Simulation summary

According to WC, orthorhombic Mn1 Ni2 Pt1 [Pmmm, No. 47] has a density of states N(E) averaged over approximately EF ± 0.2 eV of 1.318 states/eV per atom, an average electron speed at the Fermi level of 2.213 10⁵ m/s, a spin polarization around the Fermi energy of -8.36 % and a largest on-site spin moment of 3.408 μ_B. At the PBEsol level, monoclinic Ge6 Si5 Sn1 [C2, No. 5] (uniaxial [010] strain of +3%) (remark: doubtful: the gap is so narrow that the bands may be inverted) shows a directional harmonic mean hole mass ⟨1/mh*⟩⁻¹ of 0.106 mₑ.